crystal & space group & functional & remark & result \\
\hline
TlRbCs$_{3}$Br$_{5}$ & P1, #1 & MACE-MPA-0 (machine-learned potential) & - & G$_{H}$ 5.24 GPa; Hill-averaged Young's modulus 13.44 GPa; highest Γ-point phonon frequency of the simulation cell 83.61 1/cm; Cs$_{4}$TlBr$_{5}$–Rb$_{4}$TlBr$_{5}$ mixing energy (I4 endmembers as reference) 2.661 meV/atom; Poisson's ratio (Hill) 0.282; longitudinal sound speed in the polycrystalline material 2.107 km/s \\
GaRb$_{2}$F$_{5}$ & P4/mmm, #123 & PET-MAD-S 1.6 (machine-learned potential) & - & G$_{H}$ 17.37 GPa; Hill-averaged Young's modulus 43.54 GPa; stiffness matrix element C11 49.29 GPa; stiffness matrix element C12 6.95 GPa; stiffness matrix element C13 17.53 GPa; stiffness matrix element C33 103.7 GPa \\
AgTiZr & I4mm, #107 & PET-OMat-S (machine-learned potential) & - & G$_{H}$ 38.88 GPa; Hill-averaged Young's modulus 103.2 GPa; stiffness matrix element C11 159.4 GPa; stiffness matrix element C12 41.95 GPa; stiffness matrix element C13 91.37 GPa; stiffness matrix element C33 133.3 GPa \\
Rb2AgAuTe2 & P-6m2 & PET-MAD-S 1.6+D3(BJ) (machine-learned potential) & - & G$_{H}$ 17.21 GPa; Hill-averaged Young's modulus 43.40 GPa; stiffness matrix element C11 77.29 GPa; stiffness matrix element C12 36.91 GPa; stiffness matrix element C13 13.37 GPa; stiffness matrix element C33 30.74 GPa \\
SrMgO2 & P3121 & MACE-MPA-0 (machine-learned potential) & - & G$_{H}$ 37.41 GPa; Hill-averaged Young's modulus 97.57 GPa; stiffness matrix element C11 139.8 GPa; stiffness matrix element C12 69.57 GPa; stiffness matrix element C13 49.55 GPa; stiffness matrix element C33 133.2 GPa \\
YSc2In2N5 & Cm & MACE-MPA-0 (machine-learned potential) & - & G$_{H}$ 105.8 GPa; Hill-averaged Young's modulus 261.3 GPa; Poisson's ratio (Hill) 0.235; longitudinal sound speed in the polycrystalline material 7.008 km/s; transverse acoustic velocity v$_{T}$ in polycrystalline form 4.122 km/s; Θ$_{D}$ (elastic) 582.0 K \\
SnGeSb$_{2}$Se$_{5}$ & R3m, #160 & rVV10 & - & G$_{H}$ 12.99 GPa; Hill-averaged Young's modulus 34.71 GPa; stiffness matrix element C11 67.46 GPa; stiffness matrix element C12 30.74 GPa; stiffness matrix element C13 23.08 GPa; stiffness matrix element C33 41.86 GPa \\
MgCdBaTe$_{3}$ & Cmcm, #63 & PET-MAD-S 1.6 (machine-learned potential) & - & G$_{H}$ 13.78 GPa; Hill-averaged Young's modulus 36.07 GPa; Poisson's ratio (Hill) 0.309; longitudinal sound speed in the polycrystalline material 2.993 km/s; transverse acoustic velocity v$_{T}$ in polycrystalline form 1.573 km/s; Θ$_{D}$ (elastic) 163.9 K \\
LuSbSe & I4/mmm, #139 & SevenNet-0 (machine-learned potential) & - & G$_{H}$ 19.69 GPa; Hill-averaged Young's modulus 53.08 GPa; stiffness matrix element C11 107.9 GPa; stiffness matrix element C12 61.67 GPa; stiffness matrix element C13 26.27 GPa; stiffness matrix element C33 91.04 GPa \\
CdAlBiS & R3m & MACE-MPA-0+D3(BJ) (machine-learned potential) & - & G$_{H}$ 14.76 GPa; Hill-averaged Young's modulus 40.73 GPa; stiffness matrix element C11 70.59 GPa; stiffness matrix element C12 43.87 GPa; stiffness matrix element C13 44.13 GPa; stiffness matrix element C33 112.2 GPa \\
HgZn3S2Se2 & Amm2 & PET-OMAD-S (machine-learned potential) & - & G$_{H}$ 25.11 GPa; Hill-averaged Young's modulus 66.63 GPa; Poisson's ratio (Hill) 0.327; longitudinal sound speed in the polycrystalline material 4.108 km/s; transverse acoustic velocity v$_{T}$ in polycrystalline form 2.083 km/s; Θ$_{D}$ (elastic) 247.3 K \\
GaHg$_{2}$CuSe$_{4}$ & I$\bar{4}$, #82 & PBEsol & - & G$_{H}$ 20.68 GPa; Hill-averaged Young's modulus 55.66 GPa; stiffness matrix element C11 77.56 GPa; stiffness matrix element C12 52.58 GPa; stiffness matrix element C13 51.80 GPa; stiffness matrix element C33 73.58 GPa \\
BSi$_{2}$Sb & I$\bar{4}$2d, #122 & PET-OMAD-S (machine-learned potential) & - & G$_{H}$ 57.42 GPa; Hill-averaged Young's modulus 143.1 GPa; stiffness matrix element C11 156.1 GPa; stiffness matrix element C12 54.54 GPa; stiffness matrix element C13 70.13 GPa; stiffness matrix element C33 142.6 GPa \\
Al$_{2}$Au$_{2}$Y & I4/mmm, #139 & PET-MAD-S 1.6 (machine-learned potential) & - & G$_{H}$ 29.35 GPa; Hill-averaged Young's modulus 80.65 GPa; stiffness matrix element C11 138.7 GPa; stiffness matrix element C12 72.25 GPa; stiffness matrix element C13 102.2 GPa; stiffness matrix element C33 140.7 GPa \\
RbNaLi2Te2 & P4mm & PBEsol & - & G$_{H}$ 9.51 GPa; Hill-averaged Young's modulus 24.25 GPa; stiffness matrix element C11 42.87 GPa; stiffness matrix element C12 5.11 GPa; stiffness matrix element C13 12.86 GPa \\
InSe & Pnnm & PBEsol & doubtful: it relaxed to a cell whose proportions differ from the given one's by over 8% & G$_{H}$ 19.64 GPa; Hill-averaged Young's modulus 49.34 GPa; highest Γ-point phonon frequency of the simulation cell 223.9 1/cm; Poisson's ratio (Hill) 0.256; longitudinal sound speed in the polycrystalline material 3.074 km/s; transverse acoustic velocity v$_{T}$ in polycrystalline form 1.759 km/s \\
Ti2WAl3 & Cmmm & PET-OMAD-S (machine-learned potential) & - & G$_{H}$ 69.20 GPa; Hill-averaged Young's modulus 176.9 GPa; Poisson's ratio (Hill) 0.278; longitudinal sound speed in the polycrystalline material 5.896 km/s; transverse acoustic velocity v$_{T}$ in polycrystalline form 3.269 km/s; Θ$_{D}$ (elastic) 435.7 K \\
ScZr2N3 & P-3m1 & PET-OMat-S (machine-learned potential) & - & G$_{H}$ 146.4 GPa; Hill-averaged Young's modulus 359.8 GPa; stiffness matrix element C11 410.0 GPa; stiffness matrix element C12 121.4 GPa; stiffness matrix element C13 132.6 GPa; stiffness matrix element C33 396.3 GPa \\
Ru$_{2}$Lu & Fd$\bar{3}$m, #227 & SevenNet-l3i5 (machine-learned potential) & - & G$_{H}$ 30.51 GPa; Hill-averaged Young's modulus 86.35 GPa; stiffness matrix element C11 189.2 GPa; stiffness matrix element C12 159.9 GPa; stiffness matrix element C44 49.67 GPa; Poisson's ratio (Hill) 0.415 \\
In$_{2}$CuLiTe$_{2}$Se$_{2}$ & Fmm2, #42 & PET-OMat-S (machine-learned potential) & - & G$_{H}$ 16.43 GPa; Hill-averaged Young's modulus 42.78 GPa; highest Γ-point phonon frequency of the simulation cell 325.9 1/cm; LiCuIn$_{2}$Te$_{4}$–LiCuIn$_{2}$Se$_{4}$ mixing energy (I$\bar{4}$2m endmembers as reference) 13.1 meV/atom; Poisson's ratio (Hill) 0.302; longitudinal sound speed in the polycrystalline material 3.374 km/s \\
Ga$_{6}$Ru$_{2}$CaLi$_{3}$ & R3m, #160 & PET-OMat-S (machine-learned potential) & - & G$_{H}$ 38.84 GPa; Hill-averaged Young's modulus 99.67 GPa; highest Γ-point phonon frequency of the simulation cell 386.6 1/cm; Ca$_{2}$RuGa$_{3}$–Li$_{2}$RuGa$_{3}$ mixing energy (R$\bar{3}$m endmembers as reference) 1.558 meV/atom; Poisson's ratio (Hill) 0.283; longitudinal sound speed in the polycrystalline material 4.853 km/s \\
Al$_{4}$PtIr$_{3}$ & Pmmm, #47 & PET-OMat-S (machine-learned potential) & - & G$_{H}$ 100.7 GPa; Hill-averaged Young's modulus 260.9 GPa; Poisson's ratio (Hill) 0.296; longitudinal sound speed in the polycrystalline material 5.158 km/s; transverse acoustic velocity v$_{T}$ in polycrystalline form 2.777 km/s; Θ$_{D}$ (elastic) 383.1 K \\
ordered ZnS$_{0.4}$Se$_{0.2}$Te$_{0.4}$ & R3m, #160 & Stillinger-Weber (force field) & - & G$_{H}$ 35.41 GPa; Hill-averaged Young's modulus 94.56 GPa; stiffness matrix element C11 169.3 GPa; stiffness matrix element C12 84.71 GPa; stiffness matrix element C13 61.53 GPa; stiffness matrix element C33 124.0 GPa \\
CsLiMgTe2 & C2/m & MACE-MPA-0 (machine-learned potential) & - & G$_{H}$ 10.92 GPa; Hill-averaged Young's modulus 27.43 GPa; Poisson's ratio (Hill) 0.255; longitudinal sound speed in the polycrystalline material 2.925 km/s; transverse acoustic velocity v$_{T}$ in polycrystalline form 1.676 km/s; Θ$_{D}$ (elastic) 168.2 K \\
Ag2TiS3 & Cc & PET-OMAD-S (machine-learned potential) & - & G$_{H}$ 9.63 GPa; Hill-averaged Young's modulus 26.47 GPa; highest Γ-point phonon frequency of the simulation cell 432.3 1/cm; Poisson's ratio (Hill) 0.374; longitudinal sound speed in the polycrystalline material 3.211 km/s; transverse acoustic velocity v$_{T}$ in polycrystalline form 1.438 km/s \\
Cd3Hg2S4Te & R3m & PET-MAD-S 1.6 (machine-learned potential) & - & G$_{H}$ 14.39 GPa; Hill-averaged Young's modulus 39.58 GPa; stiffness matrix element C11 77.06 GPa; stiffness matrix element C12 42.90 GPa; stiffness matrix element C13 38.35 GPa; stiffness matrix element C33 84.39 GPa \\
ordered GaTe$_{0.25}$Se$_{0.5}$S$_{0.25}$ & Pm, #6 & MACE-MPA-0+D3(BJ) (machine-learned potential) & - & G$_{H}$ 17.82 GPa; Hill-averaged Young's modulus 44.83 GPa; Poisson's ratio (Hill) 0.258 \\
Cu$_{2}$NiBa & R3m, #160 & PET-OMat-S (machine-learned potential) & - & G$_{H}$ 21.72 GPa; Hill-averaged Young's modulus 57.51 GPa; stiffness matrix element C11 121.2 GPa; stiffness matrix element C12 51.03 GPa; stiffness matrix element C13 21.66 GPa; stiffness matrix element C33 79.87 GPa \\
ordered Zn$_{0.8}$Cd$_{0.2}$S$_{0.6}$Te$_{0.4}$ & P1, #1 & Stillinger-Weber (force field) & - & G$_{H}$ 32.74 GPa; Hill-averaged Young's modulus 86.06 GPa; highest Γ-point phonon frequency of the simulation cell 435.2 1/cm; Zn$_{5}$S$_{3}$Te$_{2}$–Cd$_{5}$S$_{3}$Te$_{2}$ mixing energy (C2 endmembers as reference) 9.889 meV/atom; Poisson's ratio (Hill) 0.315; longitudinal sound speed in the polycrystalline material 4.927 km/s \\
NiCo$_{5}$Pd$_{2}$Ge$_{4}$ & Fmm2, #42 & r²SCAN & doubtful & G$_{H}$ 38.73 GPa; Hill-averaged Young's modulus 107.5 GPa; Poisson's ratio (Hill) 0.387; longitudinal sound speed in the polycrystalline material 4.826 km/s; transverse acoustic velocity v$_{T}$ in polycrystalline form 2.071 km/s; Θ$_{D}$ (elastic) 295.4 K \\
InSc$_{2}$YN$_{4}$ & P4/mmm, #123 & PBEsol & - & G$_{H}$ 130.0 GPa; Hill-averaged Young's modulus 317.2 GPa; stiffness matrix element C11 353.1 GPa; stiffness matrix element C12 106.1 GPa; stiffness matrix element C13 108.0 GPa \\
PbMg4S3Se2 & C2/m & PET-OMat-S (machine-learned potential) & - & G$_{H}$ 33.43 GPa; Hill-averaged Young's modulus 82.61 GPa; Poisson's ratio (Hill) 0.235; longitudinal sound speed in the polycrystalline material 4.686 km/s; transverse acoustic velocity v$_{T}$ in polycrystalline form 2.756 km/s; Θ$_{D}$ (elastic) 329.2 K \\